Simulation summary

W2VS3Se3 [Cm], +3% biaxial strain in the (100) plane / r²SCAN+D3(BJ) / electronic DOS in a window of about ±0.2 eV centered on the Fermi energy: 0.362 states/eV per atom / E_strain: 12.49 meV per atom / mean biaxial stress (tension positive): 3.380 GPa
intermetallic CoNiSn₆ [R-3, no. 148] / optPBE-vdW / electronic DOS in a window of about ±0.2 eV centered on the Fermi energy: 0.662 states/eV per atom